First-principles data

crystal, system, functional, remark, result
unsupported (101) slab of rutile GeO2 (space group P42/mnm) containing 6 cation layers, "(2×1) surface cell of 46 Å², 5 H2O adsorbed per side", r2SCAN+rVV10, not checked against measurements, "change from the bulk in the spacing between cation layers 1 and 2 (counted from the surface, mean of both faces) 0.5 %; change from the bulk in the spacing between cation layers 2 and 3 (counted from the surface, mean of both faces) -0.1 %; change from the bulk in the spacing between cation layers 3 and 4 (counted from the surface, mean of both faces) 0.0 %"
"substrate-free HfO2 film 6 cation layers thick, cut parallel to the (100) plane of the non-polar Pbcn crystal", "planes indexed in a 4.9 × 5.7 × 5.2 Å lattice, strained by -3% along both in-plane axes, bare surfaces", r2SCAN+rVV10, "this method missed its lab check; the film left that phase as it relaxed, and what it became depends on the search", "change from the bulk in the spacing between cation layers 1 and 2 (counted from the surface, mean of both faces) -12.4 %; change from the bulk in the spacing between cation layers 2 and 3 (counted from the surface, mean of both faces) 9.6 %; change from the bulk in the spacing between cation layers 3 and 4 (counted from the surface, mean of both faces) -10.8 %"
a free-standing (100) film of 5 cation layers cut from cubic (Fm-3m) ZrO2, "bare, held to its symmetry", r2SCAN+rVV10, this method missed its lab check; keeps its phase only while its symmetry is held, "change from the bulk in the spacing between cation layers 1 and 2 (counted from the surface, mean of both faces) 3.0 %; change from the bulk in the spacing between cation layers 2 and 3 (counted from the surface, mean of both faces) 0.8 %"
a free-standing (111) film of 5 cation layers cut from polar orthorhombic (Pca21) Hf0.5Zr0.5O2, "polar axis c, Hf and Zr in alternate planes, with 1 × (O replaced by 2 Cl) on each face per 45 Å² cell", r2SCAN+rVV10, not checked against measurements; it may have no barrier to the lower form; only metastable, change from the bulk in the spacing between cation layers 1 and 2 (counted from the polarization's positive face) 1.0 %; change from the bulk in the spacing between cation layers 2 and 3 (counted from the polarization's positive face) 0.5 %; change from the bulk in the spacing between cation layers 3 and 4 (counted from the polarization's positive face) 0.9 %; change from the bulk in the spacing between cation layers 4 and 5 (counted from the polarization's positive face) 1.2 %
"unsupported 12-cation-layer slab model of the (10-10) surface of α-Al2O3 (corundum, R-3c)", "hkl in the 4.8 × 4.8 × 13.0 Å cell setting, NH-for-O substitution at 3 per 62 Å² on each face", r2SCAN+rVV10, not checked against measurements, "change from the bulk in the spacing between cation layers 1 and 2 (counted from the surface, mean of both faces) -3.0 %; change from the bulk in the spacing between cation layers 2 and 3 (counted from the surface, mean of both faces) 7.8 %; change from the bulk in the spacing between cation layers 3 and 4 (counted from the surface, mean of both faces) -4.2 %; change from the bulk in the spacing between cation layers 4 and 5 (counted from the surface, mean of both faces) 2.5 %; change from the bulk in the spacing between cation layers 5 and 6 (counted from the surface, mean of both faces) -1.4 %; change from the bulk in the spacing between cation layers 6 and 7 (counted from the surface, mean of both faces) 1.0 %"
"unsupported w-GaN(0001) film (P6_3mc, 2 cation layers)", "OH⁻/H⁺ adsorbed on the positive/negative polar surface, 3 of each per 2×2 supercell of area 35 Å²", r2SCAN+rVV10, not checked against measurements, change from the bulk in the spacing between cation layers 1 and 2 (counted from the polarization's positive face) -0.1 %
unsupported (001) slab of rutile TiO2 (space group P42/mnm) containing 10 cation layers, "εxx = εyy = +2%, clean slab", r2SCAN+rVV10, this method missed its lab check, change from the bulk in the spacing between cation layers 1 and 2 (counted from the face with the higher vacuum level) -44.8 %; change from the bulk in the spacing between cation layers 2 and 3 (counted from the face with the higher vacuum level) 39.8 %; change from the bulk in the spacing between cation layers 3 and 4 (counted from the face with the higher vacuum level) -29.2 %; change from the bulk in the spacing between cation layers 4 and 5 (counted from the face with the higher vacuum level) 28.5 %; change from the bulk in the spacing between cation layers 5 and 6 (counted from the face with the higher vacuum level) -25.3 %; change from the bulk in the spacing between cation layers 6 and 7 (counted from the face with the higher vacuum level) 28.5 %
free-standing (010) nanosheet of β-Ga2O3 (C2/m) containing 7 layers of cations, "indices based on a 12.2 × 3.0 × 5.8 Å unit cell, bare surfaces", r2SCAN+rVV10, this method missed its lab check; it may have no barrier to the lower form; only metastable, change from the bulk in the spacing between cation layers 1 and 2 (counted from the face with the higher vacuum level) 1.4 %; change from the bulk in the spacing between cation layers 2 and 3 (counted from the face with the higher vacuum level) -2.6 %; change from the bulk in the spacing between cation layers 3 and 4 (counted from the face with the higher vacuum level) 4.0 %; change from the bulk in the spacing between cation layers 4 and 5 (counted from the face with the higher vacuum level) -5.0 %; change from the bulk in the spacing between cation layers 5 and 6 (counted from the face with the higher vacuum level) 10.7 %; change from the bulk in the spacing between cation layers 6 and 7 (counted from the face with the higher vacuum level) -25.4 %
(100)-cut slab of B1-MgO (Fm-3m) with 8 cationic layers and vacuum on both sides, "(2×2) surface cell, 1 extra O in peroxide form per face per 35 Å²", r2SCAN+rVV10, not checked against measurements, "change from the bulk in the spacing between cation layers 1 and 2 (counted from the surface, mean of both faces) 2.2 %; change from the bulk in the spacing between cation layers 2 and 3 (counted from the surface, mean of both faces) -0.1 %; change from the bulk in the spacing between cation layers 3 and 4 (counted from the surface, mean of both faces) 0.1 %; change from the bulk in the spacing between cation layers 4 and 5 (counted from the surface, mean of both faces) 0.0 %"
(110)-cut slab of B1-ZnO (Fm-3m) with 10 cationic layers and vacuum on both sides, before adsorption, r2SCAN+rVV10, this method missed its lab check, "change from the bulk in the spacing between cation layers 1 and 2 (counted from the surface, mean of both faces) -14.4 %; change from the bulk in the spacing between cation layers 2 and 3 (counted from the surface, mean of both faces) 8.8 %; change from the bulk in the spacing between cation layers 3 and 4 (counted from the surface, mean of both faces) -3.9 %; change from the bulk in the spacing between cation layers 4 and 5 (counted from the surface, mean of both faces) 2.2 %; change from the bulk in the spacing between cation layers 5 and 6 (counted from the surface, mean of both faces) -1.8 %"